{"formula": "the gas-phase dissociation TiF3(OH)⁻ → TiF3⁻ + OH", "xc": "ωB97M-V//ωB97X-D3(BJ)", "remark": "not checked against measurements", "dissociation energy at 0 K [eV]": 4.73}
{"formula": "the gas-phase dissociation EtSH⁻ (in loosely held pieces) → CH3CH2S + H⁻", "case": "parent molecule: ethanethiol", "xc": "ωB97M-V//ωB97X-D3(BJ)", "remark": "not checked against measurements; the ion is at best metastable", "dissociation energy at 0 K [eV]": 2.23}
{"formula": "gas-phase dissociation FeCp(CO)2⁻ → FeCp(CO)⁻ + CO", "xc": "ωB97M-V//ωB97X-D3(BJ)", "remark": "not checked against measurements; the double hybrid and the other functionals disagree; spin-contaminated", "dissociation energy at 0 K [eV]": 1.64}
{"formula": "gas-phase fragmentation of the W(OH)⁻ anion to W⁻ + OH", "xc": "ωB97M-V//ωB97X-D3(BJ)", "remark": "not checked against measurements; includes a large, rough spin-orbit shift", "dissociation energy at 0 K [eV]": 4.42}
{"formula": "the gas-phase dissociation Si(iPr)F2⁻ → Si(iPr)F + F⁻", "xc": "ωB97M-V//ωB97X-D3(BJ)", "remark": "not checked against measurements", "dissociation energy at 0 K [eV]": 3.52}
{"formula": "dissociation of gas-phase SiF3Cl⁺ into SiF3⁺ and Cl", "xc": "ωB97M-V//ωB97X-D3(BJ)", "remark": "not checked against measurements", "dissociation energy at 0 K [eV]": 1.54}
{"formula": "the gas-phase dissociation GaHFCl⁺ → GaFCl⁺ + H", "xc": "ωB97M-V//ωB97X-D3(BJ)", "remark": "not checked against measurements", "dissociation energy at 0 K [eV]": 0.50}
{"formula": "gas-phase dissociation HfCp2H2⁺ (rearranged) → HfCp2H⁺ + H", "xc": "ωB97M-V//ωB97X-D3(BJ)", "remark": "not checked against measurements", "dissociation energy at 0 K [eV]": 1.93}
{"formula": "gas-phase dissociation ZrCpF⁺ → ZrCp⁺ + F", "xc": "ωB97M-V//ωB97X-D3(BJ)", "remark": "not checked against measurements", "dissociation energy at 0 K [eV]": 6.34}
{"formula": "gas-phase dissociation AlCl2(hfac)⁺ → AlCl2 + hfac⁺ (rearranged)", "case": "hfac: hexafluoroacetylacetonato", "xc": "ωB97M-V//ωB97X-D3(BJ)", "remark": "not checked against measurements", "dissociation energy at 0 K [eV]": 5.53}
{"formula": "gas-phase dissociation Mo(CO)4(CNMe)⁺ → Mo(CO)4 + CNMe⁺", "case": "CNMe: methyl isocyanide", "xc": "ωB97M-V//ωB97X-D3(BJ)", "remark": "not checked against measurements; far from the other functionals", "dissociation energy at 0 K [eV]": 6.11}
{"formula": "gas-phase dissociation Sb(OMe)⁺ → Sb + OCH3⁺ (rearranged)", "xc": "ωB97M-V//ωB97X-D3(BJ)", "remark": "not checked against measurements", "dissociation energy at 0 K [eV]": 1.94}
{"formula": "gas-phase dissociation ZrMeF⁻ → ZrMe⁻ + F", "xc": "ωB97M-V//ωB97X-D3(BJ)", "remark": "not checked against measurements", "dissociation energy at 0 K [eV]": 6.92}
{"formula": "gas-phase elimination of an atomic oxygen anion from TaO(NH2)2⁻ to leave Ta(NH2)2", "xc": "ωB97M-V//ωB97X-D3(BJ)", "remark": "not checked against measurements", "dissociation energy at 0 K [eV]": 7.39}
{"formula": "the gas-phase dissociation SiH(NMe2)2⁻ → Si(NMe2)2 + H⁻", "xc": "ωB97M-V//ωB97X-D3(BJ)", "remark": "not checked against measurements", "dissociation energy at 0 K [eV]": 2.10}
{"formula": "CF3Br⁺ → Br⁺ + CF3 in the gas phase", "xc": "ωB97M-V//ωB97X-D3(BJ)", "remark": "not checked against measurements; a structure keeps a stray imaginary mode", "dissociation energy at 0 K [eV]": 3.46}
{"formula": "gas-phase dissociation 1-C4H8⁺ → CH3CH2CHCH + H⁺", "case": "parent molecule: 1-butene", "xc": "ωB97M-V//ωB97X-D3(BJ)", "remark": "not checked against measurements", "dissociation energy at 0 K [eV]": 8.88}
{"formula": "gas-phase dissociation ZnEt(OSiH3)⁺ → ZnEt⁺ + SiH3O", "xc": "ωB97M-V//ωB97X-D3(BJ)", "remark": "not checked against measurements", "dissociation energy at 0 K [eV]": 2.10}
{"formula": "gas-phase dissociation SiHEt2⁺ → SiEt2 + H⁺", "xc": "ωB97M-V//ωB97X-D3(BJ)", "remark": "not checked against measurements", "dissociation energy at 0 K [eV]": 9.77}
{"formula": "cleavage of an isolated Pt(OH)⁺ ion into OH⁺ and a neutral platinum atom", "xc": "ωB97M-V//ωB97X-D3(BJ)", "remark": "not checked against measurements; a ground state's spin is unsure", "dissociation energy at 0 K [eV]": 6.83}
{"formula": "the gas-phase dissociation PbH4⁻ → PbH3⁻ + H", "xc": "ωB97M-V//ωB97X-D3(BJ)", "remark": "not checked against measurements; the ion is at best metastable", "dissociation energy at 0 K [eV]": 0.56}
{"formula": "LaCl2⁻ formation by gas-phase elimination of atomic Br from LaCl2Br⁻", "xc": "ωB97M-V//ωB97X-D3(BJ)", "remark": "not checked against measurements", "dissociation energy at 0 K [eV]": 4.81}
{"formula": "gas-phase dissociation GaMe(OMe)2⁻ → Ga(OMe)2⁻ + CH3", "xc": "ωB97M-V//ωB97X-D3(BJ)", "remark": "not checked against measurements", "dissociation energy at 0 K [eV]": 1.28}
{"formula": "gas-phase dissociation Mo(NtBu)(NH2)⁺ → Mo(NtBu) + NH2⁺", "xc": "ωB97M-V//ωB97X-D3(BJ)", "remark": "not checked against measurements; a ground state's spin is unsure", "dissociation energy at 0 K [eV]": 8.50}